{"formula": "epsilon-dititanium nitride", "case": "substitutional cerium on the titanium site, x_Ce = 25%", "xc": "PBEsol+SOC", "average DOS within approximately ±0.4 eV of the Fermi level [states/eV per atom]": 1.192}